Relaxed structures from a DFT study of these cases:
- tetrakis(dimethylamido)hafnium adsorbed on a full inhibitor layer of bis(dimethylamino)dimethylsilane (bound by SiMe2(NMe2)2 + H* → SiC4H12N* + C2H7N; 2.0 per nm²) on amorphous MoO3 with 4.1 OH per nm² (a model of molybdenum's native oxide)
- the reaction O-H* + Hf(NMe2)4 → O-Hf(NMe2)3* + HNMe2 (Hf(NMe2)4 = tetrakis(dimethylamido)hafnium) at a full inhibitor layer of bis(dimethylamino)dimethylsilane (bound by SiMe2(NMe2)2 + H* → SiC4H12N* + C2H7N; 2.0 per nm²) on amorphous MoO3 with 4.1 OH per nm² (a model of molybdenum's native oxide)
- the reaction O-[C4H12NSi]* + Hf(NMe2)4 → O-Hf(NMe2)3* + [C4H12NSi]NMe2 (Hf(NMe2)4 = tetrakis(dimethylamido)hafnium) at a full inhibitor layer of bis(dimethylamino)dimethylsilane (bound by SiMe2(NMe2)2 + H* → SiC4H12N* + C2H7N; 2.0 per nm²) on amorphous MoO3 with 4.1 OH per nm² (a model of molybdenum's native oxide)
- tetrakis(dimethylamido)hafnium adsorbed on a full inhibitor layer of bis(dimethylamino)dimethylsilane (bound by SiMe2(NMe2)2 + H* → SiC4H12N* + C2H7N; 2.0 per nm²), less one molecule per cell, on amorphous MoO3 with 4.1 OH per nm² (a model of molybdenum's native oxide)
- the reaction O-H* + Hf(NMe2)4 → O-Hf(NMe2)3* + HNMe2 (Hf(NMe2)4 = tetrakis(dimethylamido)hafnium) at a full inhibitor layer of bis(dimethylamino)dimethylsilane (bound by SiMe2(NMe2)2 + H* → SiC4H12N* + C2H7N; 2.0 per nm²), less one molecule per cell, on amorphous MoO3 with 4.1 OH per nm² (a model of molybdenum's native oxide)
- the reaction O-[C4H12NSi]* + Hf(NMe2)4 → O-Hf(NMe2)3* + [C4H12NSi]NMe2 (Hf(NMe2)4 = tetrakis(dimethylamido)hafnium) at a full inhibitor layer of bis(dimethylamino)dimethylsilane (bound by SiMe2(NMe2)2 + H* → SiC4H12N* + C2H7N; 2.0 per nm²), less one molecule per cell, on amorphous MoO3 with 4.1 OH per nm² (a model of molybdenum's native oxide)
- the reaction Hf(NMe2)4 → Hf(NMe2)3* + NMe2* (Hf(NMe2)4 = tetrakis(dimethylamido)hafnium) at a full inhibitor layer of bis(dimethylamino)dimethylsilane (bound by SiMe2(NMe2)2 + H* → SiC4H12N* + C2H7N; 2.0 per nm²), less one molecule per cell, on amorphous MoO3 with 4.1 OH per nm² (a model of molybdenum's native oxide)

They can include metastable forms and reference structures, such as a clean host or a free molecule. Learned potentials proposed many of the starting structures, and made any amorphous part.

A slab (C20H63HfMo24N7O75Si3), relaxed in r2SCAN+rVV10 with the first 43 atoms held:
193
Lattice="13 0 0 -6.5 11.2583 0 0 0 32.5" pbc="T T F"
O -2.151 4.494 6
O -0.95 9.185 7.229
O 8.567 1.091 7.396
Mo -2.117 4.834 7.626
O -1.539 6.527 7.747
O 6.435 5.624 7.984
O 9.152 5.327 8.115
O -0.499 4.087 8.322
O 10.257 3.019 8.43
O 5.813 8.746 8.506
O 2.169 2.164 8.592
O 3.189 4.625 8.637
Mo -1.074 8.255 8.609
O 0.763 7.199 8.722
Mo 8.963 1.84 8.828
O 2.924 8.847 8.979
O 7.749 3.328 9.081
Mo 7.602 5.463 9.164
O -2.623 8.65 9.317
O 4.824 2.537 9.488
Mo 2.947 3.269 9.6
O 0.022 9.267 9.84
O 9.829 0.616 9.915
O -0.38 1.605 9.937
O 7.693 7.056 9.885
Mo 1.635 8.255 9.87
Mo -0.291 3.282 9.985
O -5.095 9.765 10.029
O 7.378 1.193 10.089
Mo 6.277 8.704 10.109
O -2.503 11.09 10.23
Mo 6.331 2.698 10.397
O 1.331 3.843 10.587
O 6.424 4.612 10.554
O -1.199 6.78 10.633
O 5.244 7.024 10.683
O 5.21 9.742 10.908
Mo -3.538 9.984 10.949
O 9.081 5.018 10.977
O -1.529 3.874 11.064
O 2.178 7.141 11.236
O 3.85 4.557 11.278
O 2.118 9.838 11.312
O 2.998 2.057 11.475
Mo 9.037 0.253 11.622
O 9.07 2.45 11.698
Mo 4.903 5.761 11.882
O -2.657 8.629 12.024
O 5.987 2.461 12.061
Mo 9.645 4.041 12.296
Mo -1.515 7.223 12.258
O 7.318 8.266 12.302
O -4.1 10.894 12.341
O 10.337 0.208 12.666
O 7.546 0.52 12.822
O 0.138 7.701 12.828
O -2.176 5.756 12.943
O 6.103 5.073 13.045
O 0.814 2.03 13.118
O 3.933 6.694 13.076
Mo 2.707 1.692 13.161
Mo 1.974 7.074 13.198
O 4.591 0.757 13.543
O 11.039 3.117 13.526
O 8.542 4.397 13.6
O 1.549 5.581 13.84
O 3.304 3.065 13.927
Mo 6.287 1.182 13.95
Mo 7.181 8.386 14.033
Mo -0.575 2.338 14.334
O 5.865 9.495 14.425
O 2.223 8.22 14.456
O 6.599 2.848 14.662
O 6.905 6.768 14.734
O -1.943 7.895 14.674
O -4.357 8.948 14.843
H -2.213 10.593 14.83
O 2.224 0.65 14.858
Mo 6.698 4.758 14.877
H 2.974 9.514 14.929
O 11.884 0.887 15.152
O 6.587 0.201 15.284
O 3.467 10.318 15.268
O -0.015 3.384 15.535
O 5.23 4.893 15.661
O -2.401 10.335 15.749
H 0.565 5.877 16.129
O 7.881 4.872 16.23
Mo -2.624 8.305 16.205
Mo 5.035 10.238 16.209
H 8.963 1.368 16.321
H 9.859 2.896 16.376
H 2 6.885 16.433
Mo -4.285 10.995 16.423
H 1.244 9.537 16.483
O -6.072 10.631 16.597
O -3.585 6.852 16.716
O 5.01 8.672 16.824
C 1.354 6.115 16.852
C 9.341 2.152 16.985
H 1.942 5.205 16.99
H 5.608 2.166 17.056
O -1.211 8.255 17.342
O -3.787 9.41 17.361
H 8.48 2.632 17.453
C 1.423 9.358 17.542
O 2.52 0.921 17.587
H 6.821 0.994 17.573
H 3.923 3.656 17.611
H 2.439 8.972 17.66
O 4.467 11.182 17.689
H 5.101 0.648 17.806
C 5.859 1.441 17.834
H -0.414 2.568 17.838
Mo 8.381 5.685 17.997
H -0.782 5.146 18.139
H 4.222 5.332 18.054
N 0.802 6.551 18.132
H 1.365 10.321 18.056
Si 10.438 1.394 18.272
Si 0.223 8.152 18.251
C 4.168 4.316 18.445
O 7.008 4.609 18.636
O 9.739 4.918 18.623
C -1.061 2.387 18.699
C 0.057 5.48 18.764
H 0.711 4.616 18.918
H -4.564 9.378 18.987
H 0.748 0.154 19.148
N 5.908 2.078 19.134
H -1.388 3.355 19.081
O 8.013 7.061 19.061
H 5.41 7.554 19.108
H 3.332 4.264 19.15
Si 5.714 3.762 19.311
H 6.165 10.031 19.376
H -0.479 1.901 19.484
N 9.543 1.018 19.713
H -0.338 5.789 19.734
H 3.483 10.237 19.776
C -5.991 10.573 19.803
H -3.393 11.229 19.802
H 4.046 8.31 19.94
N -4.826 9.676 19.937
H 7.07 0.573 20.036
H 9.011 3.035 20.011
H 4.224 6.556 19.957
C 4.784 7.498 20.003
C -0.225 8.55 20.008
H -0.531 9.594 20.079
H 5.314 0.395 20.23
C 6.134 1.125 20.195
H -1.024 7.928 20.409
H -2.712 6.587 20.532
C -3.664 10.408 20.472
C 3.314 11.067 20.46
C 9.299 2.154 20.589
H 0.656 8.419 20.642
H -2.816 9.728 20.563
H -6.269 10.953 20.785
C 5.748 4.161 21.124
Hf 7.581 7.807 21.1
H 2.454 10.814 21.095
H 4.192 11.152 21.123
H 6.18 1.614 21.166
H 10.183 2.417 21.194
N 5.573 7.587 21.22
H 8.484 1.927 21.283
H -2.747 4.996 21.278
H 5.708 5.242 21.271
C -2.928 6.063 21.469
H -3.907 10.799 21.459
H 4.901 3.704 21.643
H 6.671 3.809 21.587
N 8.713 6.314 21.893
H -2.193 6.393 22.223
H 4.197 6.506 22.408
C 4.737 7.465 22.395
H 3.977 8.261 22.424
H 5.897 9.937 22.615
N 7.727 8.921 22.834
H 8.488 4.502 22.953
C 8.385 5.588 23.097
C 6.795 9.955 23.234
H -5.764 10.965 23.171
H 5.337 7.534 23.303
H 7.355 5.787 23.402
H -3.407 8.164 23.438
C -4.13 8.929 23.724
H -3.611 9.902 23.719
H 9.044 5.867 23.934
H 6.481 9.819 24.281
H -4.431 8.742 24.766

A slab (C18H56HfMo24N6O75Si3), relaxed in r2SCAN+rVV10 with the first 43 atoms held:
183
Lattice="13 0 0 -6.5 11.2583 0 0 0 32.5" pbc="T T F"
O -2.151 4.494 6
O -0.95 9.185 7.229
O 8.567 1.091 7.396
Mo -2.117 4.834 7.626
O -1.539 6.527 7.747
O 6.435 5.624 7.984
O 9.152 5.327 8.115
O -0.499 4.087 8.322
O 10.257 3.019 8.43
O 5.813 8.746 8.506
O 2.169 2.164 8.592
O 3.189 4.625 8.637
Mo -1.074 8.255 8.609
O 0.763 7.199 8.722
Mo 8.963 1.84 8.828
O 2.924 8.847 8.979
O 7.749 3.328 9.081
Mo 7.602 5.463 9.164
O -2.623 8.65 9.317
O 4.824 2.537 9.488
Mo 2.947 3.269 9.6
O 0.022 9.267 9.84
O 9.829 0.616 9.915
O -0.38 1.605 9.937
O 7.693 7.056 9.885
Mo 1.635 8.255 9.87
Mo -0.291 3.282 9.985
O -5.095 9.765 10.029
O 7.378 1.193 10.089
Mo 6.277 8.704 10.109
O -2.503 11.09 10.23
Mo 6.331 2.698 10.397
O 1.331 3.843 10.587
O 6.424 4.612 10.554
O -1.199 6.78 10.633
O 5.244 7.024 10.683
O 5.21 9.742 10.908
Mo -3.538 9.984 10.949
O 9.081 5.018 10.977
O -1.529 3.874 11.064
O 2.178 7.141 11.236
O 3.85 4.557 11.278
O 2.118 9.838 11.312
O 2.989 2.059 11.489
Mo 9.04 0.252 11.623
O 9.068 2.448 11.694
Mo 4.901 5.763 11.882
O -2.685 8.608 12
O 5.988 2.461 12.062
Mo 9.65 4.037 12.293
Mo -1.516 7.227 12.259
O 7.259 8.258 12.324
O -4.101 10.89 12.344
O 10.333 0.202 12.676
O 7.544 0.511 12.82
O 0.145 7.724 12.802
O -2.162 5.751 12.944
O 0.798 2.026 13.117
O 6.094 5.071 13.066
O 3.934 6.698 13.071
Mo 2.682 1.676 13.171
Mo 1.97 7.107 13.193
O 4.597 0.744 13.537
O 11.023 3.093 13.529
O 8.548 4.398 13.594
O 1.545 5.618 13.848
Mo 6.287 1.175 13.945
O 3.294 3.032 13.957
Mo 7.167 8.373 14.058
Mo -0.578 2.344 14.349
O 2.233 8.271 14.429
O 5.843 9.449 14.504
O -1.906 7.971 14.56
O 6.603 2.849 14.653
O 6.948 6.743 14.769
O -4.356 8.963 14.815
H -2.223 10.653 14.781
O 2.194 0.617 14.855
Mo 6.706 4.744 14.872
H 3.007 9.559 14.96
O 11.917 0.911 15.218
O 6.59 0.216 15.293
O 3.489 10.343 15.348
O -0.011 3.439 15.504
O 5.263 4.882 15.701
O -2.388 10.367 15.698
H 1.07 6.155 16.061
Mo -2.572 8.344 16.112
O 7.938 4.809 16.22
H 9.827 2.768 16.276
Mo 5.05 10.231 16.306
H 8.881 1.282 16.438
Mo -4.276 10.969 16.434
O -3.523 6.856 16.535
H 1.366 9.577 16.628
O -6.064 10.584 16.645
H 2.375 7.207 16.669
C 1.72 6.373 16.914
O 4.972 8.673 16.933
C 9.332 2.109 16.993
H 5.237 2.534 17.084
H 2.338 5.488 17.074
O -1.149 8.227 17.224
H 6.642 1.483 17.339
O -3.703 9.403 17.334
H 8.523 2.668 17.468
O 2.526 0.928 17.559
H 5.017 0.907 17.73
C 5.672 1.784 17.748
H -0.368 2.56 17.737
H -0.473 5.133 17.742
C 1.305 9.542 17.716
H 3.988 4.234 17.82
O 4.504 11.205 17.775
Mo 8.491 5.727 17.855
N 0.946 6.657 18.119
H 2.313 9.395 18.11
H 0.941 10.516 18.051
Si 10.483 1.447 18.286
H 4.552 5.817 18.336
Si 0.193 8.179 18.265
C 0.203 5.481 18.534
C -1.048 2.52 18.591
O 9.883 5.109 18.567
O 7.204 4.693 18.718
C 4.357 4.798 18.677
O 8.012 7.231 18.733
H -1.408 3.532 18.773
H 0.892 4.659 18.753
N 5.795 2.296 19.103
H 0.808 0.548 19.396
Si 5.845 3.973 19.407
H 3.551 4.835 19.415
H -0.391 5.683 19.429
H 3.19 0.022 19.518
H -0.493 2.199 19.473
H 5.234 8.205 19.48
H 7.2 0.867 19.789
N 9.633 1.161 19.768
H 3.457 10.364 19.862
H 5.49 0.431 19.984
C 6.204 1.262 20.03
H 9.222 3.212 20.001
C -0.485 8.369 19.985
H -1.42 7.821 20.128
H -0.672 9.421 20.208
H 6.14 10.821 20.29
C -5.852 11.24 20.319
H -2.792 9.859 20.433
N -4.87 10.19 20.442
C -3.506 10.69 20.418
H 4.403 7.018 20.49
C 4.977 7.955 20.517
Hf 7.963 8.198 20.522
C 3.238 11.197 20.527
C 9.414 2.323 20.609
H 0.242 7.998 20.712
H 4.313 8.739 20.898
H 2.292 10.979 21.044
H 6.214 1.635 21.054
H 8.699 5.575 21.142
H 0.702 0.69 21.16
C 6.014 4.272 21.234
H 3.205 0.063 21.294
H 8.543 2.164 21.253
H 10.275 2.541 21.263
N 6.163 7.83 21.346
H 4.026 11.238 21.298
H 6.061 5.348 21.409
H 6.922 3.831 21.649
H -2.593 5.678 21.574
H 5.156 3.87 21.778
N -3.696 7.476 21.839
C 9.402 6.025 21.854
H -1.761 7.848 22.607
C 5.828 7.614 22.738
H 9.163 5.615 22.846
C -2.814 8.095 22.803
H -2.916 9.181 22.775
H 5.191 6.728 22.869
H 5.275 8.472 23.147
H 6.732 7.474 23.332
H -3.047 7.759 23.823

A slab (C12H39Mo24N3O75Si3), relaxed in r2SCAN+rVV10 with the first 43 atoms held:
156
Lattice="13 0 0 -6.5 11.2583 0 0 0 30" pbc="T T F"
O -2.151 4.494 6
O -0.95 9.185 7.229
O 8.567 1.091 7.396
Mo -2.117 4.834 7.626
O -1.539 6.527 7.747
O 6.435 5.624 7.984
O 9.152 5.327 8.115
O -0.499 4.087 8.322
O 10.257 3.019 8.43
O 5.813 8.746 8.506
O 2.169 2.164 8.592
O 3.189 4.625 8.637
Mo -1.074 8.255 8.609
O 0.763 7.199 8.722
Mo 8.963 1.84 8.828
O 2.924 8.847 8.979
O 7.749 3.328 9.081
Mo 7.602 5.463 9.164
O -2.623 8.65 9.317
O 4.824 2.537 9.488
Mo 2.947 3.269 9.6
O 0.022 9.267 9.84
O 9.829 0.616 9.915
O -0.38 1.605 9.937
O 7.693 7.056 9.885
Mo 1.635 8.255 9.87
Mo -0.291 3.282 9.985
O -5.095 9.765 10.029
O 7.378 1.193 10.089
Mo 6.277 8.704 10.109
O -2.503 11.09 10.23
Mo 6.331 2.698 10.397
O 1.331 3.843 10.587
O 6.424 4.612 10.554
O -1.199 6.78 10.633
O 5.244 7.024 10.683
O 5.21 9.742 10.908
Mo -3.538 9.984 10.949
O 9.081 5.018 10.977
O -1.529 3.874 11.064
O 2.178 7.141 11.236
O 3.85 4.557 11.278
O 2.118 9.838 11.312
O 3.012 2.058 11.476
Mo 9.023 0.256 11.623
O 9.06 2.45 11.698
Mo 4.896 5.768 11.885
O -2.698 8.593 11.966
O 5.978 2.449 12.06
Mo 9.654 4.039 12.291
Mo -1.513 7.224 12.259
O 7.308 8.275 12.287
O -4.079 10.896 12.362
O 10.324 0.209 12.664
O 0.161 7.716 12.768
O 7.535 0.517 12.858
O -2.148 5.737 12.935
O 6.124 5.112 13.041
O 0.825 2.016 13.102
O 3.917 6.683 13.083
Mo 2.707 1.689 13.151
Mo 1.954 7.067 13.207
O 11.039 3.077 13.524
O 4.578 0.75 13.612
O 8.56 4.399 13.6
O 1.501 5.578 13.844
O 3.302 3.061 13.921
Mo 6.284 1.2 13.984
Mo 7.209 8.406 14.016
Mo -0.568 2.306 14.33
O -1.864 8.009 14.393
O 5.846 9.446 14.419
O 2.19 8.199 14.478
O 6.568 2.889 14.653
O 7.029 6.781 14.721
O -4.32 9.031 14.789
O 2.167 0.714 14.944
Mo 6.726 4.784 14.87
H 2.928 9.507 14.922
H -2.229 10.761 14.951
O 11.929 0.836 15.137
O 3.419 10.311 15.265
O 6.587 0.286 15.362
O -0.014 3.357 15.528
O 5.257 5.016 15.632
O -2.436 10.389 15.83
Mo -2.545 8.299 15.949
O 7.909 4.831 16.239
Mo 4.984 10.182 16.205
O -3.456 6.849 16.338
H 9.636 2.499 16.437
H 1.701 5.946 16.358
Mo -4.341 10.991 16.44
O 6.936 10.488 16.614
O 4.92 8.612 16.789
H 1.51 9.546 16.814
H 8.492 1.224 16.868
H 2.511 7.396 16.993
O -1.118 8.183 17.036
C 9.139 2.005 17.277
H 4.614 2.608 17.274
C 2.028 6.46 17.269
O -3.74 9.285 17.389
H 4.3 4.319 17.572
O 2.4 0.831 17.684
H -0.086 4.885 17.73
O 4.494 11.152 17.661
H -0.562 2.494 17.802
H 8.505 2.741 17.773
H 2.774 5.827 17.755
H -4.407 8.706 17.835
C 1.166 9.595 17.848
Mo 8.46 5.789 17.894
C 4.226 3.328 18.01
H 0.602 10.525 17.95
H 3.168 3.094 18.163
N 0.922 6.687 18.188
Si 0.076 8.158 18.254
Si 10.391 1.272 18.427
O 7.868 7.331 18.361
H 4.92 6.443 18.466
H 2.041 9.646 18.501
C 0.3 5.437 18.594
O -3.038 5.491 18.616
C -1.103 2.299 18.731
O 7.335 4.691 18.867
H 1.037 4.797 19.094
H 5.323 1.177 19.188
H -1.393 3.259 19.163
N 4.966 3.259 19.257
H -0.526 5.615 19.281
H -0.413 1.805 19.42
H 7.744 1.52 19.505
C 5.053 6.196 19.521
Si 5.915 4.572 19.775
C -0.912 8.34 19.811
H -1.448 9.293 19.789
N 9.654 0.737 19.872
C 4.914 1.945 19.861
H -1.657 7.548 19.905
H 4.068 6.198 19.994
H 5.645 7.006 19.956
H 3.877 1.662 20.077
C 8.268 0.907 20.238
H 1.242 11.203 20.313
H 4.94 11.087 20.506
H -0.274 8.324 20.697
H 5.479 1.919 20.793
C 3.905 11.21 20.831
H 3.474 10.206 20.948
H 8.183 1.402 21.215
C 6.481 4.319 21.526
H 7.134 3.451 21.625
H 10.413 0.429 21.82
H 7.048 5.194 21.854
H 5.635 4.192 22.203

A slab (C14H45HfMo24N5O75Si2), relaxed in r2SCAN+rVV10 with the first 43 atoms held:
166
Lattice="13 0 0 -6.5 11.2583 0 0 0 32.5" pbc="T T F"
O -2.151 4.494 6
O -0.95 9.185 7.229
O 8.567 1.091 7.396
Mo -2.117 4.834 7.626
O -1.539 6.527 7.747
O 6.435 5.624 7.984
O 9.152 5.327 8.115
O -0.499 4.087 8.322
O 10.257 3.019 8.43
O 5.813 8.746 8.506
O 2.169 2.164 8.592
O 3.189 4.625 8.637
Mo -1.074 8.255 8.609
O 0.763 7.199 8.722
Mo 8.963 1.84 8.828
O 2.924 8.847 8.979
O 7.749 3.328 9.081
Mo 7.602 5.463 9.164
O -2.623 8.65 9.317
O 4.824 2.537 9.488
Mo 2.947 3.269 9.6
O 0.022 9.267 9.84
O 9.829 0.616 9.915
O -0.38 1.605 9.937
O 7.693 7.056 9.885
Mo 1.635 8.255 9.87
Mo -0.291 3.282 9.985
O -5.095 9.765 10.029
O 7.378 1.193 10.089
Mo 6.277 8.704 10.109
O -2.503 11.09 10.23
Mo 6.331 2.698 10.397
O 1.331 3.843 10.587
O 6.424 4.612 10.554
O -1.199 6.78 10.633
O 5.244 7.024 10.683
O 5.21 9.742 10.908
Mo -3.538 9.984 10.949
O 9.081 5.018 10.977
O -1.529 3.874 11.064
O 2.178 7.141 11.236
O 3.85 4.557 11.278
O 2.118 9.838 11.312
O 3.001 2.062 11.459
Mo 9.026 0.256 11.623
O 9.063 2.446 11.693
Mo 4.894 5.766 11.885
O -2.681 8.605 11.99
O 5.998 2.456 12.062
Mo 9.65 4.036 12.291
Mo -1.511 7.224 12.259
O 7.343 8.257 12.312
O -4.098 10.895 12.347
O 10.334 0.207 12.655
O 0.162 7.726 12.773
O 7.549 0.509 12.881
O -2.158 5.74 12.931
Mo 2.714 1.697 13.138
O 0.821 1.994 13.106
O 6.092 5.078 13.059
O 3.914 6.682 13.082
Mo 1.953 7.076 13.211
O 4.572 0.81 13.497
O 11.035 3.084 13.521
O 8.552 4.385 13.599
O 3.269 3.088 13.902
O 1.498 5.59 13.853
Mo 6.252 1.183 13.955
Mo 7.273 8.37 14.044
Mo -0.565 2.321 14.319
O -1.828 7.941 14.467
O 2.209 8.206 14.482
O 5.933 9.431 14.461
O 6.577 2.835 14.651
O 7.058 6.733 14.737
O -4.247 8.987 14.806
O 2.256 0.684 14.93
Mo 6.707 4.759 14.868
H 3.003 9.505 14.915
O 11.948 0.851 15.13
O 3.5 10.313 15.234
O 6.418 0.204 15.346
O -0.002 3.373 15.514
O 5.27 4.931 15.692
H -1.556 10.78 15.711
Mo -2.495 8.244 16.023
O -2.357 10.304 16.026
Mo 5.047 10.225 16.212
O 7.945 4.752 16.265
H 2.051 5.75 16.395
O -3.383 6.783 16.431
Mo -4.256 10.997 16.441
H 9.375 2.414 16.526
O -6.006 10.56 16.627
H 1.611 9.393 16.65
O 4.95 8.674 16.833
H 8.316 1.083 16.987
H 2.751 7.244 17.05
O -1.054 8.118 17.099
C 2.256 6.311 17.314
C 8.935 1.892 17.381
O -3.841 9.203 17.388
H 0.105 4.758 17.491
O 2.535 0.862 17.65
H -4.635 8.67 17.606
O 4.515 11.226 17.64
C 1.342 9.463 17.704
H -0.87 2.697 17.795
Mo 8.212 5.853 17.807
O 7.329 7.31 17.824
H 0.801 10.401 17.839
H 8.279 2.598 17.895
H 2.954 5.718 17.917
N 1.035 6.56 18.067
Si 0.251 8.057 18.187
H 2.26 9.505 18.295
C 0.326 5.334 18.395
Si 10.284 1.234 18.465
C -1.331 2.427 18.748
O 7.321 4.791 18.938
H -0.619 5.549 18.899
O 9.579 5.901 18.994
H 0.932 4.699 19.055
H -1.69 3.343 19.227
H -0.548 1.999 19.379
H 7.642 1.055 19.594
C -0.604 8.268 19.82
H -1.146 9.217 19.842
N 9.658 0.573 19.914
H 5.932 3.244 19.958
H -1.333 7.468 19.959
C 8.266 0.5 20.293
H 1.408 10.72 20.323
H 5.066 11.148 20.474
H -3.45 7.932 20.569
Hf 8.551 5.091 20.7
H 0.098 8.244 20.656
H -4.955 8.834 20.749
H 3.759 9.994 20.766
C 4.023 11.06 20.785
C 6.012 3.129 21.037
C -4.298 8.099 21.234
H 8.112 0.932 21.291
H 6.009 2.056 21.277
H 5.109 3.557 21.498
N 7.204 3.777 21.533
N 7.988 6.862 21.497
H -0.746 5.167 21.588
H 9.817 2.406 21.742
H -1.453 2.769 21.688
N 10.266 4.448 21.68
H 10.449 0.146 21.825
H -1.987 6.408 21.828
H 6.125 7.811 21.761
C 10.58 3.102 22.092
C -1.707 5.383 22.08
H -3.92 8.552 22.162
C 6.79 7.103 22.275
H 6.239 6.176 22.433
C 7.322 3.61 22.971
H 7.468 2.553 23.243
H 10.647 3.026 23.189
H -1.533 5.346 23.166
H 7.031 7.533 23.258
H 8.173 4.173 23.367
H 6.415 3.955 23.49

A slab (C16H52HfMo24N6O75Si2), relaxed in r2SCAN+rVV10 with the first 43 atoms held:
176
Lattice="13 0 0 -6.5 11.2583 0 0 0 30" pbc="T T F"
O -2.151 4.494 6
O -0.95 9.185 7.229
O 8.567 1.091 7.396
Mo -2.117 4.834 7.626
O -1.539 6.527 7.747
O 6.435 5.624 7.984
O 9.152 5.327 8.115
O -0.499 4.087 8.322
O 10.257 3.019 8.43
O 5.813 8.746 8.506
O 2.169 2.164 8.592
O 3.189 4.625 8.637
Mo -1.074 8.255 8.609
O 0.763 7.199 8.722
Mo 8.963 1.84 8.828
O 2.924 8.847 8.979
O 7.749 3.328 9.081
Mo 7.602 5.463 9.164
O -2.623 8.65 9.317
O 4.824 2.537 9.488
Mo 2.947 3.269 9.6
O 0.022 9.267 9.84
O 9.829 0.616 9.915
O -0.38 1.605 9.937
O 7.693 7.056 9.885
Mo 1.635 8.255 9.87
Mo -0.291 3.282 9.985
O -5.095 9.765 10.029
O 7.378 1.193 10.089
Mo 6.277 8.704 10.109
O -2.503 11.09 10.23
Mo 6.331 2.698 10.397
O 1.331 3.843 10.587
O 6.424 4.612 10.554
O -1.199 6.78 10.633
O 5.244 7.024 10.683
O 5.21 9.742 10.908
Mo -3.538 9.984 10.949
O 9.081 5.018 10.977
O -1.529 3.874 11.064
O 2.178 7.141 11.236
O 3.85 4.557 11.278
O 2.118 9.838 11.312
O 3.026 2.061 11.487
Mo 9.022 0.256 11.624
O 9.068 2.458 11.707
Mo 4.897 5.766 11.879
O -2.684 8.607 11.987
O 5.974 2.435 12.055
Mo 9.657 4.045 12.297
Mo -1.501 7.235 12.256
O 7.326 8.268 12.307
O -4.083 10.896 12.357
O 10.337 0.212 12.648
O 0.172 7.725 12.763
O 7.554 0.524 12.867
O -2.152 5.765 12.95
O 6.128 5.109 13.024
O 0.857 2.022 13.128
O 3.916 6.674 13.092
Mo 2.749 1.688 13.164
Mo 1.964 7.055 13.2
O 11.069 3.095 13.519
O 4.564 0.747 13.634
O 8.574 4.399 13.621
O 1.484 5.563 13.813
O 3.318 3.071 13.933
Mo 6.29 1.19 13.998
Mo 7.242 8.383 14.037
Mo -0.548 2.31 14.328
O -1.789 8.052 14.451
O 2.191 8.183 14.481
O 5.87 9.402 14.461
O 6.561 2.859 14.65
O 7.083 6.751 14.746
Mo 6.69 4.798 14.844
O -4.28 9.021 14.798
H 2.929 9.508 14.881
O 2.184 0.707 14.97
O 11.953 0.809 15.078
H -2.168 10.767 15.061
O 3.426 10.322 15.194
O 6.579 0.245 15.365
O -0.02 3.326 15.574
O 5.227 4.991 15.612
O -2.421 10.379 15.921
Mo -2.524 8.287 15.987
Mo 4.962 10.224 16.175
H 1.446 5.631 16.257
O -3.413 6.819 16.297
O 7.872 4.749 16.352
H 1.399 9.293 16.463
Mo -4.348 10.983 16.456
O 6.926 10.499 16.629
H 2.434 7.034 16.722
O 4.836 8.683 16.827
H 5.059 2.805 16.958
C 1.917 6.153 17.097
O -1.162 8.089 17.182
O -3.81 9.232 17.397
H 2.665 5.476 17.523
C 1.344 9.35 17.549
O 10.981 0.006 17.59
H 9.536 2.63 17.586
O 2.404 0.812 17.716
H -4.565 8.657 17.658
Mo 8.287 5.762 17.84
H 0.976 10.347 17.795
H 6.1 0.822 17.894
H -0.279 4.796 17.894
O 7.495 7.272 17.911
H -0.453 2.533 17.995
H 3.635 2.761 18.008
C 4.682 3.084 17.951
H 4.705 4.18 18.002
H 2.352 9.236 17.952
H -2.307 6.175 18.149
N 0.944 6.513 18.125
Si 0.209 8.049 18.191
H 8.463 1.444 18.309
C 9.346 2.059 18.5
O -3.001 5.72 18.646
C 0.29 5.334 18.664
H 4.687 0.551 18.912
Si 10.846 1.048 18.9
C 5.653 1.077 18.865
C -0.576 2.007 18.945
N 5.496 2.503 19.005
H 1.04 4.633 19.047
H 0.299 1.365 19.065
O 7.464 4.85 19.085
H 9.105 2.761 19.302
H -0.383 5.59 19.484
H 3.297 6.374 19.59
H 6.296 0.681 19.658
H -0.579 2.748 19.748
H 5.387 7.59 19.658
C -0.501 8.391 19.873
H -1.009 9.359 19.861
H 2.133 10.927 19.948
H -1.236 7.645 20.181
N 10.64 0.15 20.347
H 3.218 4.731 20.265
H 3.161 9.524 20.29
Hf 6.062 3.833 20.426
C 3.639 5.729 20.413
N 5.079 5.676 20.49
C 5.654 6.995 20.545
H 6.743 6.95 20.599
H 0.287 8.426 20.63
C 2.97 10.575 20.553
H 3.67 1.683 20.677
H 5.59 9.971 20.939
H 12.604 0.405 21.052
C 5.257 10.991 21.176
H 3.202 6.135 21.341
H 9.755 4.05 21.383
H 8.6 5.385 21.401
H 5.291 7.545 21.428
N 7.727 3.483 21.593
H 2.659 10.603 21.605
C 3.651 2.107 21.68
H 8.94 1.768 21.802
H 2.672 2.596 21.825
C 8.814 4.405 21.832
H 7.187 1.486 21.942
N 4.735 3.036 21.868
C 7.994 2.188 22.174
H 4.964 11.007 22.232
H 3.692 1.286 22.414
H 8.996 4.535 22.909
C 4.712 3.599 23.196
H 8.069 2.247 23.271
H 5.54 4.297 23.337
H 3.771 4.137 23.392
H 4.793 2.814 23.966
